Simulation summary

r2SCAN+rVV10 with HSE06 band edges predicts that Zn(0001) on Li3PO4(110) (lithiophosphate structure) has a Schottky barrier Φ$_n$ of 4.56 eV.
r2SCAN+rVV10 with HSE06 band edges gives 2H-AgAlO$_2$ (10$\bar{1}$0) with a hexagonal VB$_2$ (10$\bar{1}$2) overlayer (remark: this method failed a lab check: a barrier's change between two metals on one substrate) a Schottky barrier Φ$_n$ of 0.79 eV and a Schottky barrier Φ$_p$ of 2.09 eV.
r2SCAN with HSE06 band edges gives a film of Sc on Ge (110) a Schottky barrier Φ$_n$ of 0.47 eV and a Schottky barrier Φ$_p$ of 0.18 eV.
r2SCAN with HSE06 band edges gives Mo2S3 on CdZnTe2(001) (remark: this method failed its lab check) a Schottky barrier Φ$_n$ of 0.61 eV and a Schottky barrier Φ$_p$ of 0.87 eV.
r2SCAN with HSE06 band edges predicts that a film of WP$_2$ on 4H-SiC (0001) (remark: this method failed its lab check) has a Schottky barrier Φ$_n$ of 1.35 eV and a Schottky barrier Φ$_p$ of 1.78 eV.
r2SCAN with HSE06 band edges gives a film of Sc on InGaAs$_2$ (110) (remark: this method failed a lab check: a barrier's change between two contacts on one III–V crystal; this method failed a lab check: a barrier's change between two nitrides or other such compounds on Si or Ge) a Schottky barrier Φ$_n$ of -0.28 eV and a Schottky barrier Φ$_p$ of 0.80 eV.
r2SCAN+rVV10 with HSE06 band edges predicts that 1L GaS on a TiN (110) electrode (remark: the sheet didn't stay whole; this method failed a lab check: a barrier's change between two contacts, against spectra) has a Schottky barrier Φ$_n$ of 0.979 eV and a Schottky barrier Φ$_p$ of 2.295 eV.
r2SCAN with HSE06 band edges predicts that a film of Ti$_2$N on AlGaAs$_2$ (001) (remark: this method failed its lab check) has a Schottky barrier Φ$_n$ of 0.89 eV and a Schottky barrier Φ$_p$ of 0.85 eV.